formula & system & method & remark & Voronoi spin population of the atom [electrons] & s contribution to the site's PAW-sphere spin magnetisation [electrons] & p-orbital spin population in the atom's PAW sphere [electrons] & N$_d$↑ − N$_d$↓ in the atom's PAW sphere [electrons] \\
\hline
4H-silicon carbide & Al atom occupying a Si lattice site paired with an Al atom occupying a Si lattice site (AlSi–AlSi), 4H polytype, charge 0, spin 1, on the quasi-cubic site of Si and the quasi-cubic site of Si, about Cs symmetry, nucleus: Si with 4 C at 1.86 to 1.89 Å, 3.57 Å from the atom with the most spin, mean of 2 alike & HSE06 & the ground state is unsure; probably depends on the cell's size & 0.000 & -0.002 & -0.002 & 0.005 \\